DFT results

Within r²SCAN+rVV10, the reaction In-O + H2O → In-OH + H-O of one molecule with one In-O bond in InGaZnO4 in the amorphous state (at one 2.09 Å bond picked as typical, with the attacked In bonded to 5 O, and the leaving O to 1 Ga, 1 Zn and 1 In at angles of 102° and 137° to the bond, at the transition state) (remark: a learned potential made the glass; other bonds change too; the attacked bond doesn't fully break) is found to have a Bader effective charge of the In being attacked of 1.94 e, an atoms-in-molecules (AIM) net charge of the leaving oxygen of -1.33 e, a Bader charge q of the O from the incoming molecule of -1.30 e and a Bader charge on the transferred H atom of 0.63 e.
Within r²SCAN+rVV10, the reaction In-O + H2O → In-OH + H-O of one molecule with one In-O bond in In2O3 in the amorphous state (at one 2.07 Å bond picked for a low transition state and for a low product, with the attacked In bonded to 5 O, and the leaving O to 3 In at angles of 90° and 143° to the bond, at the transition state) (remark: a learned potential made the glass; other bonds change too; the attacked bond doesn't fully break; a higher saddle may lie on the way) is found to have a Bader effective charge of the In being attacked of 1.89 e, an atoms-in-molecules (AIM) net charge of the leaving oxygen of -1.32 e, a Bader charge q of the O from the incoming molecule of -1.34 e and a Bader charge on the transferred H atom of 0.62 e.